Computed values

| Crystal | Symmetry | Method | Remark | Ratio of bulk to shear moduli (K/G) | Longitudinal wave velocity [km s⁻¹] | Shear sound velocity [km s⁻¹] | Debye sound velocity vD [km s⁻¹] | TD [K] | Lower limit of lattice thermal conductivity [W m⁻¹ K⁻¹] |
|---|---|---|---|---|---|---|---|---|---|
| CaMg2Au8 | C2/m | DFT-r2SCAN | metallic, and in good metals electrons carry most of the heat | 3.64 | 3.21 | 1.44 | 1.63 | 184 | 0.49 |
| Hf3Pd4Si4 | Immm | DFT-r2SCAN | metallic, and in good metals electrons carry most of the heat | 1.95 | 5.47 | 3.02 | 3.36 | 398 | 1.0 |
| Mg3Au4Ga | P4/mmm | DFT-r2SCAN | metallic, and in good metals electrons carry most of the heat | 3.69 | 3.44 | 1.53 | 1.73 | 199 | 0.54 |
| ordered Sn0.5Ge0.5O2 | I4_1md | DFT-r2SCAN | - | 2.03 | 7.40 | 4.03 | 4.50 | 608 | 1.8 |